Calculated properties

Q: What does r2SCAN+rVV10 give for polar o-HfO2 co-doped on the cation sublattice with Ga (12.5%) and Ta (12.5%) (stress-free, one quasi-random Hf24Ga4Ta4O64 cell, single domain, axis 1 the long one and 3 along the polarization as counted from fluorite) (remark: not checked against measurements; functionals disagree widely)?
A: The thin-film piezoelectric coefficient d33,f along c, substrate-clamped is -4.73 pm/V.

Task: estimate the r2SCAN with HSE06 band edges result for B on O's site in hexagonal La2O3 in P-3m1 (on the 1a site with 6 La + 6 O neighbours at a mean 2.94 Å, in the growth that favours it most, with chemical potentials relative to the elements of -0.77 eV for B and -6.12 eV for O) (remark: not checked against measurements).
Answer: E_f(q = -2, EF = E_VBM) 11.07 eV and E_f(q = -3, EF = E_VBM) 15.80 eV

Q: What does HSE06 ΔSCF give for an O atom (bonded to 2 Si at 1.63 Å with an angle of 131°; 4.9 Å from the defect's centre; 5.5 Å into the amorphous SiO2 from the interface) at an O vacancy (charge 0; 3.0 Å into the amorphous SiO2 from the interface) in a stack of all-amorphous SiO2-on-InGaZnO4 stack (remark: atoms' shifts narrowly missed their lab check; one small model of the interface)?
A: The change in the same atom's O 1s binding energy on introducing the defect is -0.04 eV.

Task: estimate the hybrid DFT (HSE06) result for B on Si's site next to F on O's site in α-quartz SiO2 in P3221 (in its lowest form at each charge) (remark: not checked against measurements).
Answer: ΔE^f (q = 0, hydrostatic, ΔV/V0 = -1.5%) -19 meV, ΔE^f (q = 0, hydrostatic, ΔV/V0 = +1.5%) 18 meV, ΔE_form (-2% biaxial strain, (001) plane, q = 0) -63 meV, ΔE_form (+2% biaxial strain, (001) plane, q = 0) 43 meV, strain-induced shift in formation energy for the lowest-energy defect orientation, uniaxial stress along [100], -1% strain, q = 0 -41 meV and strain-induced shift in formation energy for the lowest-energy defect orientation, uniaxial stress along [100], +1% strain, q = 0 -10 meV